Simulation summary

crystal, space group, system, functional, remark, result
bare CaO(100), -, "top Ca atom (originally bonded to 5 O) carrying 1 Me2amd (the surface has 1 H on its O atoms; Me2amd = N,N'-dimethylacetamidinate), 1.37 nm² cell", r²SCAN+rVV10, -, "Bader partial charge on the calcium atom 1.55 e; overall QTAIM (Bader) charge of the ligands -0.84 e; Δz of the Ca atom (positive outward) 0.11 Å; d_min(Ca–surface) 2.31 Å; remaining surface coordination of the Ca atom, ligands excluded 5"
clean GaN(0001)-(2×2) surface with Ga adatoms, -, "neutral Ca atom on Ga's site, cell cross-section 1.05 nm² parallel to the surface", r²SCAN+rVV10, includes a rearrangement of the surface; the polar slab has an unscreened field, Bader charge of the Ca atom (in the top atomic layer (a site that bears an adatom)) 1.49 e; Bader charge of the Ca atom (in the top atomic layer (a threefold site)) 1.51 e; Bader charge of the Ca atom (in the third atomic layer) 1.45 e; Bader charge of the Ca atom (in the fifth atomic layer) 1.45 e
rutile titanium dioxide, P4₂/mnm, Ca_{Ti}, DFT (r2SCAN), -, Bader charge on Ca for defect charge state q = 0 1.56 e; Bader charge on Ca for defect charge state q = -2 1.57 e